Simulation summary

Task: estimate the r²SCAN+rVV10 result for interstitial Mo in wurtzite CdSe (space group P63mc).
Answer: Bader charge of the Mo atom in charge state +3 1.25 e, Bader charge of the Mo atom in charge state +2 1.01 e and Bader charge of the Mo atom in charge state +1 0.77 e